## Zr(SCN)<sub>2</sub>S in P1, no. 1
r2SCAN+rVV10 results
atomic volume: 20 Å³ per atom